Relaxed structures from a DFT study of HF adsorbed on Ru(0001) precovered with 11.8 F per nm²

They can include metastable forms and reference structures, such as a clean host or a free molecule. Learned potentials proposed many of the starting structures, and made any amorphous part.

A slab (F13HRu64), relaxed in rev-vdW-DF2 with the first 32 atoms held:
78
Lattice="10.8425 0 0 -5.4212 9.3898 0 0 0 22.5" pbc="T T F"
Ru 0 1.565 6
Ru 2.711 1.565 6
Ru 5.421 1.565 6
Ru 8.132 1.565 6
Ru -1.355 3.912 6
Ru 1.355 3.912 6
Ru 4.066 3.912 6
Ru 6.777 3.912 6
Ru -2.711 6.26 6
Ru 0 6.26 6
Ru 2.711 6.26 6
Ru 5.421 6.26 6
Ru -4.066 8.607 6
Ru -1.355 8.607 6
Ru 1.355 8.607 6
Ru 4.066 8.607 6
Ru 1.355 0.783 8.138
Ru 4.066 0.783 8.138
Ru 6.777 0.783 8.138
Ru 9.487 0.783 8.138
Ru 0 3.13 8.138
Ru 2.711 3.13 8.138
Ru 5.421 3.13 8.138
Ru 8.132 3.13 8.138
Ru -1.355 5.477 8.138
Ru 1.355 5.477 8.138
Ru 4.066 5.477 8.138
Ru 6.777 5.477 8.138
Ru -2.711 7.825 8.138
Ru 0 7.825 8.138
Ru 2.711 7.825 8.138
Ru 5.421 7.825 8.138
Ru 0.008 1.562 10.283
Ru 2.713 1.564 10.276
Ru 5.415 1.569 10.28
Ru 8.133 1.572 10.279
Ru -1.353 3.913 10.294
Ru 1.361 3.911 10.27
Ru 4.068 3.909 10.283
Ru 6.776 3.908 10.275
Ru -2.701 6.254 10.276
Ru -0.001 6.26 10.265
Ru 2.715 6.257 10.272
Ru 5.417 6.254 10.274
Ru -4.062 8.608 10.293
Ru -1.352 8.603 10.274
Ru 1.346 8.599 10.287
Ru 4.064 8.604 10.277
Ru 1.359 0.776 12.338
Ru 4.069 0.769 12.335
Ru 6.778 0.762 12.303
Ru 9.473 0.782 12.322
Ru 0.025 3.123 12.326
Ru 2.655 3.099 12.324
Ru -1.349 5.47 12.335
Ru 1.353 5.477 12.322
Ru 4.068 5.539 12.329
Ru 6.787 5.498 12.317
Ru -2.703 7.816 12.322
Ru -0.007 7.817 12.341
Ru 2.716 7.819 12.333
Ru 5.417 7.832 12.311
Ru 5.499 3.101 12.354
Ru 8.094 3.131 12.358
F 4.084 3.896 13.8
F 1.466 2.401 13.941
F -1.344 2.491 13.9
F 4.017 6.915 13.946
F -5.21 9.247 13.94
F 2.555 9.366 13.924
F 6.726 2.709 14.002
F 4.032 0.887 14.226
F -1.356 5.335 14.223
F 1.486 5.39 14.209
F 0.09 7.873 14.223
F 6.754 5.697 14.334
F -2.871 7.669 14.417
H -3.396 6.748 14.559

A slab (F13HRu64), relaxed in rev-vdW-DF2 with the first 32 atoms held:
78
Lattice="10.8425 0 0 -5.4212 9.3898 0 0 0 22.5" pbc="T T F"
Ru 0 1.565 6
Ru 2.711 1.565 6
Ru 5.421 1.565 6
Ru 8.132 1.565 6
Ru -1.355 3.912 6
Ru 1.355 3.912 6
Ru 4.066 3.912 6
Ru 6.777 3.912 6
Ru -2.711 6.26 6
Ru 0 6.26 6
Ru 2.711 6.26 6
Ru 5.421 6.26 6
Ru -4.066 8.607 6
Ru -1.355 8.607 6
Ru 1.355 8.607 6
Ru 4.066 8.607 6
Ru 1.355 0.783 8.138
Ru 4.066 0.783 8.138
Ru 6.777 0.783 8.138
Ru 9.487 0.783 8.138
Ru 0 3.13 8.138
Ru 2.711 3.13 8.138
Ru 5.421 3.13 8.138
Ru 8.132 3.13 8.138
Ru -1.355 5.477 8.138
Ru 1.355 5.477 8.138
Ru 4.066 5.477 8.138
Ru 6.777 5.477 8.138
Ru -2.711 7.825 8.138
Ru 0 7.825 8.138
Ru 2.711 7.825 8.138
Ru 5.421 7.825 8.138
Ru 0.007 1.563 10.284
Ru 2.713 1.565 10.277
Ru 5.417 1.567 10.28
Ru 8.131 1.569 10.28
Ru -1.353 3.916 10.291
Ru 1.361 3.911 10.271
Ru 4.067 3.911 10.276
Ru 6.775 3.91 10.277
Ru -2.702 6.257 10.275
Ru 0 6.261 10.265
Ru 2.715 6.258 10.273
Ru 5.417 6.256 10.275
Ru -4.062 8.609 10.294
Ru -1.351 8.604 10.275
Ru 1.347 8.601 10.293
Ru 4.065 8.604 10.28
Ru 1.356 0.777 12.339
Ru 4.065 0.769 12.335
Ru 6.771 0.779 12.318
Ru 9.473 0.788 12.328
Ru 0.015 3.126 12.326
Ru 2.67 3.107 12.323
Ru 5.479 3.108 12.346
Ru 8.112 3.135 12.338
Ru -1.349 5.473 12.334
Ru 1.354 5.477 12.324
Ru 4.07 5.527 12.328
Ru 6.789 5.494 12.319
Ru -2.704 7.816 12.324
Ru -0.006 7.819 12.344
Ru 2.717 7.818 12.332
Ru 5.42 7.832 12.317
F 4.097 3.909 13.825
F 1.462 2.404 13.933
F -1.348 2.47 13.909
F 4.045 6.916 13.939
F -5.193 9.245 13.945
F 2.585 9.338 13.919
F 6.691 2.529 13.968
F 4.022 0.884 14.226
F -1.354 5.333 14.222
F 1.49 5.396 14.21
F 0.09 7.877 14.225
F 6.76 5.678 14.334
F -2.872 7.661 14.422
H -3.388 6.74 14.563

A slab (F13HRu64), relaxed in rev-vdW-DF2 with the first 32 atoms held:
78
Lattice="10.8425 0 0 -5.4212 9.3898 0 0 0 22.5" pbc="T T F"
Ru 0 1.565 6
Ru 2.711 1.565 6
Ru 5.421 1.565 6
Ru 8.132 1.565 6
Ru -1.355 3.912 6
Ru 1.355 3.912 6
Ru 4.066 3.912 6
Ru 6.777 3.912 6
Ru -2.711 6.26 6
Ru 0 6.26 6
Ru 2.711 6.26 6
Ru 5.421 6.26 6
Ru -4.066 8.607 6
Ru -1.355 8.607 6
Ru 1.355 8.607 6
Ru 4.066 8.607 6
Ru 1.355 0.783 8.138
Ru 4.066 0.783 8.138
Ru 6.777 0.783 8.138
Ru 9.487 0.783 8.138
Ru 0 3.13 8.138
Ru 2.711 3.13 8.138
Ru 5.421 3.13 8.138
Ru 8.132 3.13 8.138
Ru -1.355 5.477 8.138
Ru 1.355 5.477 8.138
Ru 4.066 5.477 8.138
Ru 6.777 5.477 8.138
Ru -2.711 7.825 8.138
Ru 0 7.825 8.138
Ru 2.711 7.825 8.138
Ru 5.421 7.825 8.138
Ru 0.003 1.565 10.279
Ru 2.709 1.557 10.264
Ru 5.432 1.569 10.303
Ru 8.129 1.558 10.283
Ru -1.351 3.913 10.271
Ru 1.35 3.916 10.261
Ru 4.078 3.918 10.261
Ru 6.784 3.914 10.27
Ru -2.7 6.258 10.307
Ru 0.003 6.25 10.263
Ru 2.726 6.253 10.314
Ru 5.43 6.256 10.266
Ru -4.059 8.613 10.266
Ru -1.361 8.613 10.263
Ru 1.361 8.611 10.258
Ru 4.062 8.604 10.272
Ru 4.04 0.772 12.318
Ru 9.503 0.773 12.308
Ru 0.031 3.089 12.308
Ru 2.745 3.148 12.299
Ru 8.153 3.112 12.332
Ru 5.433 3.173 12.318
Ru 1.281 5.45 12.342
Ru 4.198 5.425 12.348
Ru 6.737 5.469 12.33
Ru -0.041 7.817 12.3
Ru 5.417 7.842 12.313
Ru -2.728 7.897 12.313
Ru 2.663 7.902 12.343
Ru 6.831 0.699 12.388
Ru 1.375 0.804 12.352
Ru -1.243 5.415 12.361
F 2.794 6.194 13.745
F 5.489 1.612 13.826
F -2.686 6.179 13.781
F -2.709 9.36 13.942
F 0.76 2.076 13.974
F 5.465 4.79 13.972
F 0.03 4.953 14.001
F 2.069 8.976 14.034
F 8.123 3.148 14.234
F 3.04 3.3 14.181
F -0.258 7.771 14.19
F 5.348 7.923 14.335
F 9.688 0.602 14.444
H 4.744 9.079 14.578

A slab (F13HRu64), relaxed in rev-vdW-DF2 with the first 32 atoms held:
78
Lattice="10.8425 0 0 -5.4212 9.3898 0 0 0 22.5" pbc="T T F"
Ru 0 1.565 6
Ru 2.711 1.565 6
Ru 5.421 1.565 6
Ru 8.132 1.565 6
Ru -1.355 3.912 6
Ru 1.355 3.912 6
Ru 4.066 3.912 6
Ru 6.777 3.912 6
Ru -2.711 6.26 6
Ru 0 6.26 6
Ru 2.711 6.26 6
Ru 5.421 6.26 6
Ru -4.066 8.607 6
Ru -1.355 8.607 6
Ru 1.355 8.607 6
Ru 4.066 8.607 6
Ru 1.355 0.783 8.138
Ru 4.066 0.783 8.138
Ru 6.777 0.783 8.138
Ru 9.487 0.783 8.138
Ru 0 3.13 8.138
Ru 2.711 3.13 8.138
Ru 5.421 3.13 8.138
Ru 8.132 3.13 8.138
Ru -1.355 5.477 8.138
Ru 1.355 5.477 8.138
Ru 4.066 5.477 8.138
Ru 6.777 5.477 8.138
Ru -2.711 7.825 8.138
Ru 0 7.825 8.138
Ru 2.711 7.825 8.138
Ru 5.421 7.825 8.138
Ru 0.006 1.569 10.269
Ru 2.706 1.567 10.27
Ru 5.428 1.569 10.269
Ru 8.127 1.568 10.27
Ru -1.349 3.909 10.31
Ru 1.355 3.906 10.268
Ru 4.072 3.909 10.304
Ru 6.777 3.906 10.267
Ru -2.705 6.263 10.267
Ru -0.004 6.263 10.269
Ru 2.717 6.263 10.268
Ru 5.416 6.263 10.269
Ru -4.06 8.604 10.3
Ru -1.355 8.6 10.269
Ru 1.361 8.605 10.296
Ru 4.066 8.6 10.269
Ru 1.347 0.805 12.323
Ru 4.069 0.781 12.317
Ru 6.774 0.793 12.319
Ru 9.487 0.778 12.316
Ru 2.682 3.123 12.325
Ru 8.088 3.115 12.326
Ru -1.365 5.525 12.325
Ru 1.356 5.479 12.318
Ru 4.06 5.505 12.32
Ru 6.774 5.479 12.318
Ru -0.01 7.822 12.318
Ru 5.401 7.819 12.317
Ru 0.093 3.076 12.361
Ru 5.501 3.089 12.36
Ru -2.642 7.78 12.358
Ru 2.77 7.79 12.353
F -1.294 3.883 13.79
F 4.124 3.857 13.832
F -3.992 8.592 13.845
F -1.375 7.035 13.949
F 4.057 7.045 13.942
F 1.415 8.582 13.863
F 1.347 2.351 13.954
F 6.78 2.369 13.954
F 4.072 0.781 14.219
F 1.358 5.478 14.218
F 6.771 5.479 14.22
F 9.48 0.73 14.25
H 9.81 1.743 15.679
F -0.811 2.446 16.264

A slab (F13HRu64), relaxed in rev-vdW-DF2 with the first 32 atoms held:
78
Lattice="10.8425 0 0 -5.4212 9.3898 0 0 0 22.5" pbc="T T F"
Ru 0 1.565 6
Ru 2.711 1.565 6
Ru 5.421 1.565 6
Ru 8.132 1.565 6
Ru -1.355 3.912 6
Ru 1.355 3.912 6
Ru 4.066 3.912 6
Ru 6.777 3.912 6
Ru -2.711 6.26 6
Ru 0 6.26 6
Ru 2.711 6.26 6
Ru 5.421 6.26 6
Ru -4.066 8.607 6
Ru -1.355 8.607 6
Ru 1.355 8.607 6
Ru 4.066 8.607 6
Ru 1.355 0.783 8.138
Ru 4.066 0.783 8.138
Ru 6.777 0.783 8.138
Ru 9.487 0.783 8.138
Ru 0 3.13 8.138
Ru 2.711 3.13 8.138
Ru 5.421 3.13 8.138
Ru 8.132 3.13 8.138
Ru -1.355 5.477 8.138
Ru 1.355 5.477 8.138
Ru 4.066 5.477 8.138
Ru 6.777 5.477 8.138
Ru -2.711 7.825 8.138
Ru 0 7.825 8.138
Ru 2.711 7.825 8.138
Ru 5.421 7.825 8.138
Ru 0.012 1.562 10.264
Ru 2.71 1.568 10.278
Ru 5.421 1.564 10.276
Ru 8.115 1.569 10.282
Ru -1.353 3.914 10.26
Ru 1.365 3.917 10.26
Ru 4.072 3.915 10.304
Ru 6.775 3.905 10.275
Ru -2.707 6.264 10.263
Ru 0.009 6.274 10.258
Ru 2.713 6.266 10.272
Ru 5.409 6.265 10.273
Ru -4.059 8.61 10.286
Ru -1.349 8.612 10.271
Ru 1.354 8.609 10.307
Ru 4.063 8.6 10.282
Ru 4.053 0.767 12.341
Ru 9.496 0.851 12.301
Ru 0.033 3.133 12.28
Ru 2.658 3.11 12.323
Ru 8.164 3.189 12.329
Ru -1.358 5.43 12.284
Ru 1.339 5.475 12.322
Ru 6.775 5.5 12.301
Ru 4.049 5.583 12.339
Ru -2.688 7.795 12.31
Ru -0.035 7.789 12.33
Ru 5.453 7.869 12.332
Ru 1.346 0.765 12.354
Ru 6.774 0.828 12.381
Ru 5.504 3.072 12.35
Ru 2.754 7.811 12.405
F 4.152 3.949 13.779
F 1.348 2.435 13.92
F 2.035 9.012 13.935
F 6.686 2.374 13.965
F -1.697 4.324 14.002
F 3.948 6.94 13.978
F -4.729 8.968 13.992
F 4.014 0.88 14.232
F 9.511 1.28 14.162
F 1.418 5.347 14.213
F -0.099 7.681 14.21
F 6.705 5.636 14.316
F -2.688 7.454 14.424
H -3.334 6.642 14.56

A slab (F13HRu64), relaxed in rev-vdW-DF2 with the first 32 atoms held:
78
Lattice="10.8425 0 0 -5.4212 9.3898 0 0 0 22.5" pbc="T T F"
Ru 0 1.565 6
Ru 2.711 1.565 6
Ru 5.421 1.565 6
Ru 8.132 1.565 6
Ru -1.355 3.912 6
Ru 1.355 3.912 6
Ru 4.066 3.912 6
Ru 6.777 3.912 6
Ru -2.711 6.26 6
Ru 0 6.26 6
Ru 2.711 6.26 6
Ru 5.421 6.26 6
Ru -4.066 8.607 6
Ru -1.355 8.607 6
Ru 1.355 8.607 6
Ru 4.066 8.607 6
Ru 1.355 0.783 8.138
Ru 4.066 0.783 8.138
Ru 6.777 0.783 8.138
Ru 9.487 0.783 8.138
Ru 0 3.13 8.138
Ru 2.711 3.13 8.138
Ru 5.421 3.13 8.138
Ru 8.132 3.13 8.138
Ru -1.355 5.477 8.138
Ru 1.355 5.477 8.138
Ru 4.066 5.477 8.138
Ru 6.777 5.477 8.138
Ru -2.711 7.825 8.138
Ru 0 7.825 8.138
Ru 2.711 7.825 8.138
Ru 5.421 7.825 8.138
Ru 0.005 1.565 10.265
Ru 2.709 1.554 10.29
Ru 5.43 1.571 10.269
Ru 8.131 1.568 10.265
Ru -1.349 3.911 10.277
Ru 1.36 3.906 10.286
Ru 4.072 3.905 10.267
Ru 6.778 3.913 10.272
Ru -2.704 6.261 10.293
Ru 0.006 6.261 10.272
Ru 2.725 6.255 10.266
Ru 5.428 6.254 10.271
Ru -4.061 8.612 10.276
Ru -1.357 8.605 10.287
Ru 1.356 8.617 10.267
Ru 4.068 8.612 10.271
Ru 4.121 0.8 12.339
Ru 6.824 0.789 12.322
Ru 9.492 0.787 12.302
Ru 0.002 3.136 12.325
Ru 2.719 3.116 12.34
Ru 8.137 3.146 12.328
Ru -1.339 5.479 12.316
Ru 1.365 5.487 12.317
Ru 4.051 5.467 12.319
Ru 6.771 5.489 12.334
Ru 0.032 7.822 12.324
Ru 2.678 7.815 12.284
Ru 5.383 7.8 12.308
Ru 1.371 0.736 12.382
Ru 5.435 3.141 12.351
Ru -2.722 7.861 12.374
F -0.08 1.535 13.895
F 0.053 4.614 13.907
F -1.416 7.036 13.904
F 1.5 7.156 13.928
F -3.387 9.004 14.002
F 7.079 0.632 14.198
F 4.287 0.73 14.211
F 2.548 3.08 14.218
F 5.46 3.175 14.224
F 8.293 3.233 14.211
F 3.871 5.495 14.201
F 5.341 7.644 14.335
F 6.701 5.776 14.411
H 6.035 6.636 14.546
